Computed values

[HSE06 + spin-orbit coupling] InAs/In₀.₂₅Al₀.₇₅As₀.₁₂₅Sb₀.₈₇₅ heterojunction on a (001) In₀.₇₅Al₀.₂₅As substrate: conduction band offset of In₀.₂₅Al₀.₇₅As₀.₁₂₅Sb₀.₈₇₅ with respect to InAs = 1.22 eV, valence band offset of InAs with respect to In₀.₂₅Al₀.₇₅As₀.₁₂₅Sb₀.₈₇₅ = -0.370 eV, computed band gap of InAs = 0.316 eV, computed band gap of In₀.₂₅Al₀.₇₅As₀.₁₂₅Sb₀.₈₇₅ = 1.16 eV
[HSE06 + spin-orbit coupling] GaSb/InₓAl₁₋ₓAs (x = 0.5625) heterojunction on a (001) GaSb substrate: conduction band offset of In₀.₅₆₂₅Al₀.₄₃₇₅As with respect to GaSb = -0.376 eV, valence band offset of GaSb with respect to In₀.₅₆₂₅Al₀.₄₃₇₅As = 0.674 eV, computed band gap of GaSb = 0.589 eV, computed band gap of In₀.₅₆₂₅Al₀.₄₃₇₅As = 0.887 eV
[HSE06 + spin-orbit coupling] In₀.₅Al₀.₁₂₅Ga₀.₃₇₅As/In₀.₂₅Al₀.₇₅As₀.₈₁₂₅Sb₀.₁₈₇₅ heterojunction on a (001) InP substrate: conduction band offset of In₀.₂₅Al₀.₇₅As₀.₈₁₂₅Sb₀.₁₈₇₅ with respect to In₀.₅Al₀.₁₂₅Ga₀.₃₇₅As = 0.742 eV, valence band offset of In₀.₅Al₀.₁₂₅Ga₀.₃₇₅As with respect to In₀.₂₅Al₀.₇₅As₀.₈₁₂₅Sb₀.₁₈₇₅ = 0.0852 eV, computed band gap of In₀.₅Al₀.₁₂₅Ga₀.₃₇₅As = 0.825 eV, computed band gap of In₀.₂₅Al₀.₇₅As₀.₈₁₂₅Sb₀.₁₈₇₅ = 1.65 eV
[HSE06 + spin-orbit coupling] In0.8125Ga0.1875As/Al0.625Ga0.375As0.6875Sb0.3125 on In0.375Ga0.625As(001): conduction band offset of Al₀.₆₂₅Ga₀.₃₇₅As₀.₆₈₇₅Sb₀.₃₁₂₅ with respect to In₀.₈₁₂₅Ga₀.₁₈₇₅As = 1.06 eV, valence band offset of In₀.₈₁₂₅Ga₀.₁₈₇₅As with respect to Al₀.₆₂₅Ga₀.₃₇₅As₀.₆₈₇₅Sb₀.₃₁₂₅ = 0.103 eV, computed band gap of In₀.₈₁₂₅Ga₀.₁₈₇₅As = 0.438 eV, computed band gap of Al₀.₆₂₅Ga₀.₃₇₅As₀.₆₈₇₅Sb₀.₃₁₂₅ = 1.61 eV
[HSE06 + spin-orbit coupling] Al0.1875Ga0.8125Sb/Al0.8125Ga0.1875Sb on GaSb(001): conduction band offset of Al₀.₈₁₂₅Ga₀.₁₈₇₅Sb with respect to Al₀.₁₈₇₅Ga₀.₈₁₂₅Sb = 0.291 eV, valence band offset of Al₀.₁₈₇₅Ga₀.₈₁₂₅Sb with respect to Al₀.₈₁₂₅Ga₀.₁₈₇₅Sb = 0.280 eV, computed band gap of Al₀.₁₈₇₅Ga₀.₈₁₂₅Sb = 0.800 eV, computed band gap of Al₀.₈₁₂₅Ga₀.₁₈₇₅Sb = 1.37 eV
[HSE06 + spin-orbit coupling] In₀.₆₂₅Al₀.₀₆₂₅Ga₀.₃₁₂₅As/InₓAl₁₋ₓP (x = 0.8125) heterojunction on a (001) InP substrate: conduction band offset of In₀.₈₁₂₅Al₀.₁₈₇₅P with respect to In₀.₆₂₅Al₀.₀₆₂₅Ga₀.₃₁₂₅As = 0.561 eV, valence band offset of In₀.₆₂₅Al₀.₀₆₂₅Ga₀.₃₁₂₅As with respect to In₀.₈₁₂₅Al₀.₁₈₇₅P = 0.485 eV, computed band gap of In₀.₆₂₅Al₀.₀₆₂₅Ga₀.₃₁₂₅As = 0.630 eV, computed band gap of In₀.₈₁₂₅Al₀.₁₈₇₅P = 1.68 eV
[HSE06 + spin-orbit coupling] AlₓGa₁₋ₓN (x = 0.4375)/AlₓGa₁₋ₓN (x = 0.6875) heterojunction on a (101̄0) AlN substrate: conduction band offset of Al₀.₆₈₇₅Ga₀.₃₁₂₅N with respect to Al₀.₄₃₇₅Ga₀.₅₆₂₅N = 0.292 eV, computed band gap of Al₀.₄₃₇₅Ga₀.₅₆₂₅N = 4.33 eV, computed band gap of Al₀.₆₈₇₅Ga₀.₃₁₂₅N = 4.86 eV
[HSE06 + spin-orbit coupling] InAs0.875Sb0.125/AlAs0.5625Sb0.4375 on InAs(001): conduction band offset of AlAs₀.₅₆₂₅Sb₀.₄₃₇₅ with respect to InAs₀.₈₇₅Sb₀.₁₂₅ = 0.995 eV, valence band offset of InAs₀.₈₇₅Sb₀.₁₂₅ with respect to AlAs₀.₅₆₂₅Sb₀.₄₃₇₅ = 0.160 eV, computed band gap of InAs₀.₈₇₅Sb₀.₁₂₅ = 0.136 eV, computed band gap of AlAs₀.₅₆₂₅Sb₀.₄₃₇₅ = 1.29 eV
[HSE06 + spin-orbit coupling] Si0.09375Ge0.90625/Si0.59375Ge0.40625 on Si0.5Ge0.5(001): conduction band offset of Si₀.₅₉₃₇₅Ge₀.₄₀₆₂₅ with respect to Si₀.₀₉₃₇₅Ge₀.₉₀₆₂₅ = -0.316 eV, valence band offset of Si₀.₀₉₃₇₅Ge₀.₉₀₆₂₅ with respect to Si₀.₅₉₃₇₅Ge₀.₄₀₆₂₅ = 0.485 eV, computed band gap of Si₀.₀₉₃₇₅Ge₀.₉₀₆₂₅ = 0.756 eV, computed band gap of Si₀.₅₉₃₇₅Ge₀.₄₀₆₂₅ = 0.924 eV
[a dielectric-dependent hybrid + spin-orbit coupling] β-(AlₓGa₁₋ₓ)₂O₃ (x = 0.125)/β-Al₁.₂₅In₀.₂₅Ga₀.₅O₃ heterojunction on a (001) β-AlIn₀.₅Ga₀.₅O₃ substrate: conduction band offset of β-Al₁.₂₅In₀.₂₅Ga₀.₅O₃ with respect to β-Al₀.₂₅Ga₁.₇₅O₃ = 0.472 eV, computed band gap of β-Al₀.₂₅Ga₁.₇₅O₃ = 5.05 eV, computed band gap of β-Al₁.₂₅In₀.₂₅Ga₀.₅O₃ = 5.82 eV
[HSE06 + spin-orbit coupling] In₀.₃₇₅Ga₀.₆₂₅As₀.₈₁₂₅P₀.₁₈₇₅/AlAs₁₋ₓPₓ (x = 0.25) heterojunction on a (001) GaAs substrate: conduction band offset of AlAs₀.₇₅P₀.₂₅ with respect to In₀.₃₇₅Ga₀.₆₂₅As₀.₈₁₂₅P₀.₁₈₇₅ = 0.208 eV, valence band offset of In₀.₃₇₅Ga₀.₆₂₅As₀.₈₁₂₅P₀.₁₈₇₅ with respect to AlAs₀.₇₅P₀.₂₅ = 0.695 eV, computed band gap of In₀.₃₇₅Ga₀.₆₂₅As₀.₈₁₂₅P₀.₁₈₇₅ = 1.04 eV, computed band gap of AlAs₀.₇₅P₀.₂₅ = 1.94 eV
[HSE06 + spin-orbit coupling] InₓGa₁₋ₓAs (x = 0.1875)/InₓAl₁₋ₓP (x = 0.3125) heterojunction on a (001) GaAs substrate: conduction band offset of In₀.₃₁₂₅Al₀.₆₈₇₅P with respect to In₀.₁₈₇₅Ga₀.₈₁₂₅As = 0.183 eV, valence band offset of In₀.₁₈₇₅Ga₀.₈₁₂₅As with respect to In₀.₃₁₂₅Al₀.₆₈₇₅P = 0.869 eV, computed band gap of In₀.₁₈₇₅Ga₀.₈₁₂₅As = 1.03 eV, computed band gap of In₀.₃₁₂₅Al₀.₆₈₇₅P = 2.09 eV
[HSE06 + spin-orbit coupling] In₀.₀₆₂₅Al₀.₅₆₂₅Ga₀.₃₇₅As/InP heterojunction on a (001) In₀.₅Ga₀.₅As substrate: conduction band offset of InP with respect to In₀.₀₆₂₅Al₀.₅₆₂₅Ga₀.₃₇₅As = -0.430 eV, valence band offset of In₀.₀₆₂₅Al₀.₅₆₂₅Ga₀.₃₇₅As with respect to InP = 0.286 eV, computed band gap of In₀.₀₆₂₅Al₀.₅₆₂₅Ga₀.₃₇₅As = 1.54 eV, computed band gap of InP = 1.39 eV
[a dielectric-dependent hybrid + spin-orbit coupling] β-Ga₂O₃/β-AlGaO₃ heterojunction on a (010) β-Ga₂O₃ substrate: conduction band offset of β-AlGaO₃ with respect to β-Ga₂O₃ = 1.06 eV, computed band gap of β-Ga₂O₃ = 5.04 eV, computed band gap of β-AlGaO₃ = 6.12 eV
[a dielectric-dependent hybrid + spin-orbit coupling] LaInO₃/PbSnO₃ heterojunction on a (001) PbSnO₃ substrate (remark: this method failed a lab check: barrier for electrons): conduction band offset of PbSnO₃ with respect to LaInO₃ = -1.36 eV
[a dielectric-dependent hybrid + spin-orbit coupling] NaSbO₃/AgTaO₃ heterojunction on a (001) NdGaO₃ substrate (remark: this method failed a lab check: barrier for electrons): conduction band offset of AgTaO₃ with respect to NaSbO₃ = 1.11 eV